Calculations on Be4MoSc [P-6m2] with rev-vdW-DF2 yield a theoretical density of 4.29 g cm⁻³ and a D(EF) of 0.757 per eV per atom.

Calculations on CaFe4NaP4 [P4/mmm] with r2SCAN+rVV10 yield a theoretical density of 4.75 g cm⁻³, a cohesive energy per atom of 4.31 eV per atom and a D(EF) of 0.32 per eV per atom.

With r2SCAN meta-GGA, we obtain for Mn3F8 [P-1] a theoretical density of 3.59 g cm⁻³, an E_hull (compound itself excluded from the hull) of 18 meV atom⁻¹ and a cohesive energy per atom of 4.36 eV per atom.

Calculations on P4Ru [P-1] with r2SCAN+rVV10 yield a theoretical density of 4.79 g cm⁻³, an E_hull (compound itself excluded from the hull) of 7 meV atom⁻¹ and a cohesive energy per atom of 4.71 eV per atom. Experiment gives P4Ru (r (CdP4 type), P21/c) a density of 4.86 g/cm³ (298 K, X-ray density).